First-principles data

* CsGeO6I (space group P312): DFT-PBEsol softest optical mode frequency at q = 0 (negative if unstable) 54.19 cm-1, mean high-frequency relative permittivity 3.145, polarization-averaged long-wavelength refractive index 1.774
* CS14 (space group R-3m), at a pressure of 4.5 GPa: rVV10 softest optical mode frequency at q = 0 (negative if unstable) 38.41 cm-1